Calculated properties

## HfZr2NbZn8 in No. 160
r²SCAN results
nearest neighbours (Zn–Zn): 2.52 Å
nearest neighbours (Hf–Zn): 2.94 Å
nearest neighbours (Nb–Zn): 2.97 Å
nearest neighbours (Zr–Zn): 3.02 Å